| Compound | Case | Method | Remark | Result |
|---|---|---|---|---|
| amorphous oxide with a metal composition of In:Ga:Zn = 3:1:1 | In atom (bonded to 5 O at 2.06 to 2.24 Å), pristine, quenched model 5 | HSE06 on r2SCAN geometries | such values missed their lab check, which had only other elements; a learned potential made the glass | ¹¹⁵In NQCC (C_Q) -187 MHz |
| amorphous oxide with a metal composition of In:Ga:Zn = 5:1:6 | In atom (with a share of the trapped electrons; neighbours O at 2.17, 2.19, 2.20, 2.27 and 2.38 Å; nearest metal Zn at 2.71 Å; 2.01 Å from the defect) at an O vacancy holding one H (charge -1; as H on metal; the missing O was bonded to 1 In, 1 Ga and 2 Zn; nearest metals Ga at 1.5 Å, Zn at 1.9 Å, In at 2.0 Å, Zn at 2.7 Å and Zn at 2.8 Å) | DFT (r2SCAN) | such values missed their lab check, which had only other elements; a learned potential made the glass; it may ionize in a larger cell; metals trap two of the electrons, and in HSE06 such forms are almost never as stable as charge +1 | ¹¹⁵In NQCC (C_Q) -197 MHz; ηQ 0.69 |
| In-Ga-O in the amorphous phase (In:Ga at. ratio 1:2) | In atom (bonded to 5 O; 3.68 Å from the defect) at interstitial H (charge -1; as H on metal; nearest metals Ga at 1.7 Å, Ga at 1.9 Å, In at 3.3 Å, Ga at 3.4 Å and Ga at 3.4 Å) | DFT (r2SCAN) | such values missed their lab check, which had only other elements; a learned potential made the glass; usually not the lowest form at this charge | ¹¹⁵In NQCC (C_Q) 247 MHz; ηQ 0.36 |
| am-In₂O₃ | In atom (bonded to 5 O and 1 H; to 5 O without the defect; 2.00 Å from the defect) at interstitial H (charge -1; as H on metal; nearest metals In at 1.8 Å, In at 2.0 Å, In at 3.1 Å, In at 3.2 Å and In at 3.2 Å) | LAK on r2SCAN geometries | such values missed their lab check, which had only other elements; a learned potential made the glass; usually not the lowest form at this charge; the sign means little, as η is near 1 | ¹¹⁵In NQCC (C_Q) -119 MHz |
| In-Zn-O in the amorphous phase (In:Zn at. ratio 2:1) | In atom (bonded to 5 O at 2.11 to 2.30 Å), pristine, quenched model 3 | DFT (r2SCAN) | such values missed their lab check, which had only other elements; a learned potential made the glass | ¹¹⁵In NQCC (C_Q) -67 MHz; ηQ 0.80 |
| amorphous In-Ga oxide (In:Ga = 2:1) | In atom (bonded to 6 O; 3.85 Å from the defect) at interstitial H (charge +1; as a hydroxyl; nearest metals Ga at 2.3 Å, In at 2.4 Å, Ga at 2.6 Å, In at 3.0 Å and In at 3.4 Å) | LAK on r2SCAN geometries | such values missed their lab check, which had only other elements; a learned potential made the glass | ¹¹⁵In NQCC (C_Q) -156 MHz |
| amorphous oxide with a metal composition of In:Ga:Zn = 2:1:3 | In atom (bonded to 5 O; to 4 O without the defect; 3.38 Å from the defect) at an O vacancy holding two H (charge 0; as two H on metals; the missing O was bonded to 3 In and 1 Zn; nearest metals In at 2.0 Å, In at 2.1 Å, Zn at 2.5 Å, In at 2.6 Å and Zn at 3.2 Å) | DFT (r2SCAN) | such values missed their lab check, which had only other elements; a learned potential made the glass | ¹¹⁵In NQCC (C_Q) -201 MHz; ηQ 0.83 |
| amorphous oxide with a metal composition of In:Ga:Zn = 3:2:1 | In atom (bonded to 6 O; 2.60 Å from the defect) at interstitial H (charge -1; as a hydroxyl; nearest metals Ga at 2.6 Å, Ga at 2.6 Å, In at 2.6 Å, Ga at 2.6 Å and In at 2.7 Å) | DFT (r2SCAN) | such values missed their lab check, which had only other elements; a learned potential made the glass; it may ionize in a larger cell; metals trap two of the electrons, and in HSE06 such forms are almost never as stable as charge +1; the sign means little, as η is near 1 | ¹¹⁵In NQCC (C_Q) 229 MHz; ηQ 0.95 |
| In-Zn-O in the amorphous phase (In:Zn at. ratio 1:3) | In atom (bonded to 5 O; 3.41 Å from the defect) at interstitial H (charge -1; as a hydroxyl; nearest metals Zn at 2.5 Å, Zn at 2.6 Å, Zn at 2.7 Å, Zn at 2.7 Å and Zn at 2.8 Å) | LAK on r2SCAN geometries | such values missed their lab check, which had only other elements; a learned potential made the glass; it may ionize in a larger cell; metals trap two of the electrons, and in HSE06 such forms are almost never as stable as charge +1; includes a lasting rearrangement of the glass | ¹¹⁵In NQCC (C_Q) 234 MHz |
| amorphous In-Zn oxide (In:Zn = 5:1) | In atom (bonded to 5 O at 2.05 to 2.34 Å), defect-free, quenched sample 4 | DFT (r2SCAN) | such values missed their lab check, which had only other elements; a learned potential made the glass | ¹¹⁵In NQCC (C_Q) -351 MHz; ηQ 0.43 |
| amorphous oxide with a metal composition of In:Ga:Zn = 2:3:1 | In atom (bonded to 6 O; 3.50 Å from the defect) at an O vacancy with one H 2.0 Å away (charge -1; as H on metal; the missing O was bonded to 1 In and 2 Ga; the metals nearest to the vacant site are In at 1.5 Å, Ga at 2.0 Å, Ga at 2.6 Å, Zn at 3.3 Å and Ga at 3.4 Å) | LAK on r2SCAN geometries | such values missed their lab check, which had only other elements; a learned potential made the glass; it may ionize in a larger cell; metals trap two of the electrons, and in HSE06 such forms are almost never as stable as charge +1 | ¹¹⁵In NQCC (C_Q) -101 MHz |
| amorphous In-Zn oxide (In:Zn = 1:1) | In atom (bonded to 5 O; 2.28 Å from the defect) at an O vacancy (charge +2; the missing O was bonded to 4 In; nearest metals In at 2.3 Å, In at 2.5 Å, In at 2.7 Å, In at 2.8 Å and Zn at 3.1 Å) | HSE06 on r2SCAN geometries | such values missed their lab check, which had only other elements; a learned potential made the glass; includes a lasting rearrangement of the glass | ¹¹⁵In NQCC (C_Q) 188 MHz |
| In-Ga-O in the amorphous phase (In:Ga at. ratio 1:1) | In atom (bonded to 5 O; to 6 O without the defect; 3.85 Å from the defect) at an O vacancy (charge +2; the missing O was bonded to 3 In and 1 Ga; nearest metals In at 2.3 Å, Ga at 2.4 Å, In at 2.6 Å, In at 2.8 Å and In at 3.8 Å) | DFT (r2SCAN) | such values missed their lab check, which had only other elements; a learned potential made the glass | ¹¹⁵In NQCC (C_Q) 355 MHz; ηQ 0.56 |
| amorphous oxide with a metal composition of In:Ga:Zn = 3:1:2 | In atom (bonded to 4 O; to 6 O without the defect; 2.69 Å from the defect) at an O vacancy (charge 0; the missing O was bonded to 2 In, 1 Ga and 1 Zn; nearest metals In at 1.7 Å, Ga at 1.8 Å, In at 2.7 Å, Zn at 2.7 Å and Ga at 3.6 Å) | HSE06 on r2SCAN geometries | such values missed their lab check, which had only other elements; a learned potential made the glass | ¹¹⁵In NQCC (C_Q) -339 MHz |
| amorphous In-Ga-Zn oxide (In:Ga:Zn = 4:1:1) | In atom (bonded to 4 O; to 5 O without the defect; 2.27 Å from the defect) at an O vacancy with one H 4.2 Å away (charge -1; as H on metal; the missing O was bonded to 1 In and 2 Ga; the metals nearest to the vacant site are Zn at 1.7 Å, In at 1.8 Å, In at 2.3 Å, In at 2.4 Å and Ga at 3.5 Å) | HSE06 on r2SCAN geometries | such values missed their lab check, which had only other elements; a learned potential made the glass; metals trap two of the electrons, and in HSE06 such forms are almost never as stable as charge +1 | ¹¹⁵In NQCC (C_Q) 289 MHz |
| amorphous oxide with a metal composition of In:Ga:Zn = 2:1:2 | In atom (neighbours O at 2.11, 2.14, 2.25, 2.30 and 2.47 Å; H at 1.84 Å; nearest metal In at 3.15 Å; 1.84 Å from the defect) at an O vacancy with one H 2.1 Å away (charge -1; as H on metal; the missing O was bonded to 3 In and 1 Zn; the metals nearest to the vacant site are Zn at 1.7 Å, In at 1.7 Å, In at 2.1 Å, In at 2.6 Å and Zn at 3.6 Å) | HSE06 on r2SCAN geometries | such values missed their lab check, which had only other elements; a learned potential made the glass; it may ionize in a larger cell; metals trap two of the electrons, and in HSE06 such forms are almost never as stable as charge +1 | ¹¹⁵In NQCC (C_Q) -332 MHz; ηQ 0.83 |
| amorphous oxide with a metal composition of In:Ga:Zn = 10:1:1 | In atom (with a share of the trapped electrons; neighbours O at 2.09, 2.10, 2.10 and 2.32 Å; nearest metal In at 3.02 Å; 2.13 Å from the defect) at an O vacancy holding one H (charge -1; as H on metal; the missing O was bonded to 2 In and 1 Ga; nearest metals In at 1.6 Å, In at 2.1 Å, Ga at 2.4 Å, Zn at 3.6 Å and In at 3.9 Å) | LAK on r2SCAN geometries | such values missed their lab check, which had only other elements; a learned potential made the glass; it may ionize in a larger cell; metals trap two of the electrons, and in HSE06 such forms are almost never as stable as charge +1 | ¹¹⁵In NQCC (C_Q) 113 MHz; ηQ 0.77 |
| amorphous oxide with a metal composition of In:Ga:Zn = 1:4:1 | In atom (bonded to 6 O at 2.08 to 2.44 Å), pristine, quenched model 7 | DFT (r2SCAN) | such values missed their lab check, which had only other elements; a learned potential made the glass; the sign means little, as η is near 1 | ¹¹⁵In NQCC (C_Q) -270 MHz; ηQ 0.90 |
| In-Ga-O in the amorphous phase (In:Ga at. ratio 3:1) | In atom (with a share of the trapped electrons; neighbours O at 2.12, 2.18, 2.18, 2.30 and 2.45 Å; nearest metal Ga at 3.12 Å; 2.07 Å from the defect) at an O vacancy (charge 0; the missing O was bonded to 2 In and 1 Ga; nearest metals In at 1.9 Å, In at 2.1 Å, Ga at 2.1 Å, In at 3.4 Å and In at 3.5 Å) | LAK on r2SCAN geometries | such values missed their lab check, which had only other elements; a learned potential made the glass; it may ionize in a larger cell | ¹¹⁵In NQCC (C_Q) -183 MHz; ηQ 0.51 |
| In-Zn-O in the amorphous phase (In:Zn at. ratio 1:5) | In atom (bonded to 6 O at 2.13 to 2.23 Å), pristine, quenched model 3 | DFT (r2SCAN) | such values missed their lab check, which had only other elements; a learned potential made the glass | ¹¹⁵In NQCC (C_Q) 98 MHz; ηQ 0.25 |
| In-Ga-O in the amorphous phase (In:Ga at. ratio 1:5) | In atom (bonded to 5 O; 3.70 Å from the defect) at an O vacancy holding one H (charge +1; as H on metal; the missing O was bonded to 1 In and 2 Ga; nearest metals Ga at 1.7 Å, In at 2.1 Å, Ga at 2.3 Å, Ga at 3.2 Å and Ga at 3.4 Å) | HSE06 on r2SCAN geometries | such values missed their lab check, which had only other elements; a learned potential made the glass | ¹¹⁵In NQCC (C_Q) 337 MHz |
| amorphous In-Ga-Zn oxide (In:Ga:Zn = 1:1:4) | In atom (bonded to 5 O; 3.66 Å from the defect) at an O vacancy with one H 2.9 Å away (charge -1; as H on metal; the missing O was bonded to 4 Zn; the metals nearest to the vacant site are Zn at 1.1 Å, Zn at 1.6 Å, Zn at 2.2 Å, Zn at 3.2 Å and Zn at 3.3 Å) | LAK on r2SCAN geometries | such values missed their lab check, which had only other elements; a learned potential made the glass; metals trap two of the electrons, and in HSE06 such forms are almost never as stable as charge +1; includes a lasting rearrangement of the glass | ¹¹⁵In NQCC (C_Q) -239 MHz |